Computed values

hexagonal LaGa2(0001) deposited on hexagonal AlN(11-20) by r2SCAN+rVV10 => shortest distance across 2.38 Å, interface dipole -0.458 eV
orthorhombic NiSi(001) deposited on rhombohedral Ga2O3(01-12) by r2SCAN+rVV10 => shortest distance across 1.69 Å, interface dipole 0.106 eV
Heusler Co2MnSn(100)/rhombohedral ZrCl2(0001) contact by r2SCAN+rVV10 with HSE06 band edges (remark: this method failed a lab check: a barrier's change between two metals on one substrate) => electron barrier 0.568 eV, hole barrier 0.801 eV
rock-salt NaI(100)/cubic InSb(110) stack by r2SCAN+rVV10 with HSE06 band edges => valence offset (film less substrate) -2.10 eV, conduction offset (film less substrate) 2.16 eV
Zn3Mn2O5 [Cmc21], face: (1 0 0) by r²SCAN => surface energy of the lowest termination of (100) 1.12 J/m²
orthorhombic CaCo2O4 [Pmmn, No. 59] by GGA-PBEsol => bulk modulus 160 GPa
tetragonal Y2Zr2Cu2O [I4/mmm, No. 139] by r²SCAN => mass that the first step takes up as Mg 3.2 %
hexagonal Ti3InB4(0001) [P-6m2, No. 187] by r2SCAN+rVV10 => surface energy 2.1 J/m2
orthorhombic TiSi(210) deposited on cubic CaO(100) by r2SCAN+rVV10 (remark: this method failed a lab check: work of separation) => work of separation 0.998 J/m²
mullite-type Bi2Al4O9(010)/tetragonal Ga2AsP(100) [zincblende (110)] stack by r2SCAN+rVV10 with HSE06 band edges => valence offset (film less substrate) -2.35 eV, conduction offset (film less substrate) -0.246 eV
orthorhombic Ag3Sn(100) deposited on hexagonal AlN(0001)A, fit 2 by r2SCAN+rVV10 => shortest distance across 2.11 Å
trigonal HfTe2(0001) deposited on zinc-blende BeTe(110) by r2SCAN+rVV10 => shortest distance across 3.77 Å, interface dipole 0.119 eV
W(110) on HfO2(001) (baddeleyite structure) by r2SCAN+rVV10 with HSE06 band edges => electron barrier 1.53 eV
Si/Ge heterostructure on Si0.75Ge0.25(110) by HSE06 + SOC => electron barrier from the first layer into the second 0.338 eV, hole barrier from the first layer into the second -0.958 eV, computed first layer's gap 1.05 eV, computed second layer's gap 0.432 eV; vs experiment: the interface of Ge with Si (amorphous): conduction band offset 0.5 eV (Si's edge is the higher, film, a-Si/a-Ge, from optical gaps and measured zero valence offset); the interface of Si with Ge: valence band offset 0.4 eV (Ge's edge is the higher, (111) face, approximate; Ge vacuum-deposited on cleaved Si(111) 2x1, photoemission yield spectroscopy)
P-6m2 NbN(10-10) on P42/mnm TiO2(100) by r2SCAN+rVV10 => shortest distance across 2.03 Å, interface dipole -0.867 eV
tetragonal TiAlN2(001) [rock salt (100)]/cubic KMgF3(100) contact, fit 2 by r2SCAN+rVV10 with HSE06 band edges (remark: this method failed a lab check: a barrier's change between two metals on one substrate) => electron barrier 1.36 eV, hole barrier 8.43 eV